Simulation summary

We ran HSE06 hybrid DFT on a neutral sulfur vacancy (site 3 of 3) in Zn7S5Se2 [Imm2, #44] (pure-element reservoirs, 28-atom supercell) and found that its defect formation enthalpy ΔHf is 3.91 eV. When orthorhombic dicobalt silicide is calculated with OFR2, the density of electronic states g(E) within roughly 0.4 eV on either side of the Fermi level is 0.809 states/eV per atom, the spin polarization around the Fermi energy is -10.97 % and the largest local magnetic moment (spin contribution) is 0.720 Bohr magnetons. When Al2La2Ge [Cmcm, #63] is calculated with r2SCAN meta-GGA, the volume per atom is 25.9 Å^3/atom. We ran DFT (PBEsol) on TaTiC [P3m1, #156] and found that its ΔEf is -0.64 eV per atom. When Hf3PTe3 [P2_1/m, #11] is calculated with DFT (PBEsol), the ΔEf is -0.98 eV per atom. When palladium substituting for platinum in AgPt4La [F-43m, #216] (sublattice concentration 1/16) is calculated with r²SCAN+rVV10, the ΔE_sub is 0.29 eV. We ran DFT (PBEsol) on a (110)-oriented surface of ZnIrMnTi [F-43m, #216] (d_slab = 6.3 Å) (remark: doubtful) and found that its density of electronic states g(E) within roughly 0.2 eV on either side of the Fermi level is 0.814 states/eV per atom, its spin polarization around the Fermi energy is -20.94 % and its largest local magnetic moment (spin contribution) is 3.385 Bohr magnetons. When a (010)-oriented surface of InCuSTe [Cc, #9] (d_slab = 12.4 Å) is calculated with DFT (PBEsol), the IP is 4.90 eV. We ran N12 on the (010) surface of Na4GaI5 [C2/m] (9.1 Å film) and found that its IP is 5.01 eV. When a (110)-oriented surface of lithium chloride (LiCl) [P4_2/mnm, #136] (d_slab = 11.6 Å) is calculated with DFT-LDA, the IP is 6.08 eV. We ran MACE-MPA-0 (machine-learned potential) on niobium substituting for tantalum in Ta2Ba3O7 [I4/mmm, #139] (sublattice concentration 1/4) and found that its ΔE_sub is 0.37 eV. When lutetium substituting for scandium in scandium dioxide (ScO2) [C2/m, #12] (sublattice concentration 1/8) is calculated with r2SCAN meta-GGA, the cell parameter a is 6.589 Å, the length of lattice vector b is 3.396 Å, the c-axis length is 5.787 Å, the average distance from the dopant site to its 7 nearest neighbors is 2.239 Å and the volumetric strain based on volume per atom is 1.867 %.